Simulation summary

the (110) zinc-blende InSb surface (F-43m, No. 216) (d_slab = 9.4 Å) was studied in revPBE (remark: doubtful: it includes the strain energy of another functional's geometry), where its surface energy equals 0.28 J/m².
Within DFT (r2SCAN), the (11-20) surface plane of gallium aluminum antimonide Ga2AlSb3 (P3m1, No. 156) (d_slab = 4.4 Å) is found to have a surface energy of 0.48 J/m².
Within DFT (r2SCAN), the (010) CoGePtSi surface (Pmc21, No. 26) (d_slab = 6.0 Å) (remark: doubtful: it includes the strain energy of another functional's geometry) is found to have a surface energy of 1.93 J/m².
the (100) marcasite-type As2Ru surface (d_slab = 10.9 Å) was studied in PET-MAD-S 1.6 (machine-learned potential), where its surface energy equals 2.11 J/m².